Computed values

- amorphous HfO2 with 6.7 F per nm², surface Hf atom (bonded to 6 O, and to O of the adsorbate; 3.8 Å below the adsorbate-free surface's top heavy atom) beside reacted MoO2Cl2 (split into ClMoO2 (on Hf and O) and Cl (on Hf)), coverage 0.84 per nm²: r2SCAN on r2SCAN+rVV10 geometries (remark: one small patch, and a learned potential made the glass; the surface is metastable, as it has a lower form; other products may be lower) ground-state Bader charge of Hf 2.63 e, Bader charge of Hf with the core hole (hole charge included) 2.78 e